crystal; space group; system; functional; remark; result
o-HfO2; No. 29; interstitial Mn; r2SCAN meta-GGA; -; "net atomic charge of Mn from Bader analysis, defect charge state +4 1.90 e; net atomic charge of Mn from Bader analysis, defect charge state +3 1.60 e; net atomic charge of Mn from Bader analysis, defect charge state +2 1.28 e; net atomic charge of Mn from Bader analysis, defect charge state -1 0.40 e; net atomic charge of Mn from Bader analysis, defect charge state -2 0.19 e; net atomic charge of Mn from Bader analysis, defect charge state -3 -0.09 e"
shorted FeCAP made of (001)-oriented Pca21 Hf0.5Zr0.5O2 and Mo(110) electrodes; -; 8-cation-layer ordered-alloy film, bcc-Mo electrodes strained to the film lattice, monodomain, sharp interfaces, P relative to cubic fluorite, top interface with 1/2 extra F per terminal cation; PBEsol on r2SCAN+rVV10 geometries; "not checked against measurements; such voltages were far off in lab checks, mostly with the wrong sign"; internal bias voltage at zero displacement field (top minus bottom electron barrier height) 0.01 V
In-Ga-Zn oxide (amorphous, 3:1:1 metal atomic ratio); -; "O atom (bonded to 1 In and 2 Ga; 3.28 Å from the defect) at an O vacancy holding one H (charge -1; as H on metal; the missing O was bonded to 2 In, 1 Ga and 1 Zn; nearest metals Zn at 2.0 Å, Ga at 2.1 Å, In at 2.3 Å, In at 2.5 Å and In at 3.2 Å)"; HSE06 on r2SCAN geometries; "such values missed their lab check; a learned potential made the glass; it may ionize in a larger cell; metals trap two of the electrons, and in HSE06 such forms are almost never as stable as charge +1"; nuclear quadrupole coupling constant C_Q of ¹⁷O 5.39 MHz
cubic Nb3Al; No. 223; randomly distributed substitutional Al on Nb sites, concentration 8% on the niobium sublattice, 6.2 per 100 sites overall; DFT (PBEsol); -; "typical Al–Al nearest-neighbor distance 2.91 Å; typical nearest-neighbor distance from Al to Nb 2.84 Å; typical Nb–Nb nearest-neighbor distance 2.55 Å"
a shorted capacitor of polar (Pca21) Hf0.5Zr0.5O2 (001) between Ti-ended TiN(111) electrodes; -; 8 cation planes thick, ordered alloy, rock-salt TiN strained to fit the film, abrupt single-domain model, polarization counted from cubic fluorite, polarized from bottom to top, with one added H atom in the top electrode, one per 79 Å², neutral cell, planes counted from the interface that the polarization points away from; r2SCAN+rVV10; "not checked against measurements; the film became distorted at an interface"; "DOS at the Fermi level in cation layer 7 0.060 per eV per cation; DOS at the Fermi level in cation layer 8 0.30 per eV per cation"
β-Si3N4(0001) (NH2: 6.0 nm⁻², NH: 6.0 nm⁻²); -; "band of the bend of SiH bonded to two Cl and N (mixed with the bend of NH bonded to two Si; the higher in wavenumber of 2 such; one mode per cell) at the reacting site after the step N-H* + SiHCl3 → N-SiHCl2* + HCl, computational cell 1.5 nm² in area"; r2SCAN+rVV10; "such values missed their lab check in r2SCAN+rVV10; the product may have lower forms"; harmonic normal-mode frequency 840 cm-1
the reaction cyclo[CH2CHCHCHCHCH]* → C6H6* + H* on Rh(100); -; -; harmonic transition-state theory on optB88-vdW//rev-vdW-DF2; "the same calculation in rev-vdW-DF2 missed its lab check on barriers; the saddle is mainly another motion than the bond's breaking"; "log10 of the forward rate constant in s⁻¹ at 200 °C 10.1; log10 of the forward rate constant in s⁻¹ at 300 °C 10.5; log10 of the forward rate constant in s⁻¹ at 400 °C 10.8; lg(k_rev/s⁻¹) at 300 °C, site-normalised, unit coverages 2.3"
gaseous YEt2(NH2)⁺; -; doublet, rearranged, cation of: amidodiethylyttrium; ωB97X-D3(BJ); -; "Y Hirshfeld charge 0.88 e; Hirshfeld spin density on Y 0.12"
Si0.5Ge0.5(100)(2×1) with one F per dimer atom; -; "etch step (*Ge)GeF3 + H(g) → *Ge• + GeHF3(g) (H• breaking the last Ge-Ge back bond; once the site has reacted with 2 F2), periodic surface cell, 1.22 nm² in area"; r2SCAN+rVV10; "this method missed its lab check on barriers; its electronic state is in doubt; no saddle was found; one random arrangement of the alloy; semilocal DFT tends to lower or remove radicals' barriers"; overall activation energy with desorption included, taken as the largest climb from any state to a later one 0.70 eV
α-cristobalite SiO2(101) at a single-silanol coverage of 4.9 groups/nm²; -; etch step (*NH)SiF(CH3)2 + HCl(g) → *NH2 + SiClF(CH3)2(g) (HCl breaking the last Si-N back bond), simulation box with 1.63 nm² in-plane area; HSE06-D3(BJ)//r2SCAN+rVV10; not checked against measurements; "ΔE (separated reactants → separated products) -0.02 eV; adsorbed product complex energy with respect to the isolated reactants -0.54 eV; energy required to desorb the volatile reaction product 0.52 eV"
rutile TiO2; P42/mnm; Hg on Ti's site, net spin 0 μB at charge 0 and 1 μB at charge -1, in a metastable form at charge -1; HSE06 hybrid DFT; "one charge is never the lowest (negative U); depends on the cell's size; such values missed their lab check"; "effective vibrational quantum ħΩ at charge 0 along the generalized coordinate Q between charge states 0 and -1 44 meV; ΔE_rel at q = -1, initial geometry q = 0 0.53 eV; dimensionless Huang–Rhys coupling constant S for the defect relaxing in charge state -1 from its charge 0 geometry 9.7; effective vibrational quantum ħΩ at charge -1 along the generalized coordinate Q between charge states 0 and -1 40 meV"
the product complex of the gas-phase ligand exchange Ir(acac)(cod) + BCl3 → Ir(cod)Cl + BCl2OC(CH3)(CHC(CH3)(O)); -; "singlet; acac: acetylacetonate, cod: 1,5-cyclooctadiene"; PW6B95-D3(BJ)//ωB97X-D3(BJ); not checked against measurements; H − H(separated reactants) at 298 K -141.0 kJ/mol
amorphous Ga2O3; -; "Ga atom (bonded to 5 O; to 4 O without the defect; 2.55 Å from the defect) at interstitial H (charge -1; as a hydroxyl; nearest metals Ga at 2.4 Å, Ga at 2.5 Å, Ga at 2.8 Å, Ga at 3.0 Å and Ga at 3.0 Å)"; r2SCAN meta-GGA; "such values missed their lab check; a learned potential made the glass; metals trap two of the electrons; includes a lasting rearrangement of the glass"; "⁷¹Ga quadrupole coupling constant (C_Q) 18.5 MHz; η_Q 0.16"
cubic W; No. 223; interstitial He, preferred site, He(g) reference state; r2SCAN+rVV10 on rescaled r2SCAN geometries; not checked against measurements; "solution energy without ZPE correction 5.73 eV; dissolution energy with r2SCAN zero-point correction 5.82 eV"
non-defect Si-O bond near the interface of a-SiO2 covered by a-Al2O3; -; 0.4 Å into the amorphous Al2O3 from interface 1, total charge 0, reaction: Si-O + HF → Si-F + H-O; HISS; "one path at one site in one model; an end point may not be fully relaxed; the path dips below its start; not checked against measurements"; "activation barrier in the forward direction 1.96 eV; reaction energy, ΔE 1.12 eV"
a-In-Ga-O (cation ratio In:Ga = 1:5); -; O atom (bonded to 3 Ga at 1.89 to 1.94 Å), sample 5, generated by quenching, no defect introduced; LAK on r2SCAN geometries; "such values missed their lab check; a learned potential made the glass"; nuclear quadrupole coupling constant C_Q of ¹⁷O 3.64 MHz
single Pd adatom at a close-packed step of fcc Co(100); -; -; transition-state theory on RPBE; the same calculation in r2SCAN+rVV10 missed its lab check on barriers; "rate constant k(25 °C) per path for terrace hops 5100 s⁻¹; rate constant k(100 °C) per path for terrace hops 280000 s⁻¹; rate constant k(250 °C) per path for terrace hops 2.7e+07 s⁻¹; rate constant k(400 °C) per path for terrace hops 3.3e+08 s⁻¹"
a-In-Zn-O (cation ratio In:Zn = 5:1); -; "Zn atom (bonded to 4 O; 3.24 Å from the defect) at interstitial H (charge +1; as a hydroxyl; nearest metals In at 2.5 Å, In at 2.6 Å, In at 2.7 Å, In at 2.8 Å and In at 3.2 Å)"; LAK on r2SCAN geometries; "such values missed their lab check; a learned potential made the glass"; C_Q(⁶⁷Zn) -13.8 MHz
K interstitial in a-Al3O3N; -; charge +1, Fermi level at the gap centre, ⟨lowest-energy site⟩ averaged over the simulation cells; r2SCAN meta-GGA; "not checked against measurements; a learned potential made the glass; the glass settled further in some cells"; "E_sol (ref. bulk K) -0.13 eV; solution energy relative to a free K atom -0.98 eV"
the reaction Ni(EtCp)2* → Ni(EtCp)* + (EtCp)* on Al/Ni-terminated NiAl(110) precovered with 21.9 Ni per nm²; -; 1.64 nm² cell; harmonic transition-state theory on RPBE//rev-vdW-DF2; "may include the slab's own magnetism; the program warned about an electronic state; the path may rise further; only an estimate, as no saddle converged; may be too fast, as any rise to the separated fragments isn't counted"; log10 of the reactive uptake coefficient per gas-surface collision at T = 300 °C -14.2
hexagonal La2O3; No. 164; N incorporated on the O sublattice, overall spin moment 2 μB when the defect charge is +3, 1 μB when it is +2; r2SCAN meta-GGA; "one charge is never the lowest (negative U); the host also self-traps holes; such barriers missed their lab check, and real ones can be far lower"; "hole capture barrier E_b (classical, CCD, initial charge state q = +2) 0.01 eV; Marcus activation energy for hole capture by the defect in charge state +2 0.01 eV"
CF2 adsorption on AlN(10-10) bearing Al–OH and N–H terminations, one per top atom; -; coverage 1.08 per nm², reacted: CHOF2 (with OH from the surface, on Al); RPBE-D3//r2SCAN+rVV10; "not checked against measurements; the surface is metastable, as it has a lower form; other products may be lower"; adsorption energy with surface reaction, referenced to the gas-phase molecule (exothermic negative) -1.17 eV
4H-SiC; -; Mg incorporated on the Si sublattice, 4H polytype, charge -1, nearly C3v symmetry, local vibrational mode: the 2nd highest of 4, mostly of atoms other than the defect's Mg, in a phonon gap; r2SCAN meta-GGA; -; "fractional contribution to the mode kinetic energy from a C neighbour 2.07 Å away from the Mg of the defect 0.56; proportion of the vibrational mode's kinetic energy localised on the magnesium of the defect 0.06; fractional contribution to the mode kinetic energy from a C neighbour 2.09 Å away from the Mg of the defect 0.02"
zinc-blende InP; F-43m; Cu on In's site, net spin 2 μB at charge 0 and 1 μB at charge -1; DD-r2SCAN; -; "configuration coordinate displacement ΔQ for the 0/-1 transition 1.87 amu^½ Å; maximum ionic displacement between the 0 and -1 charge states 0.07 Å"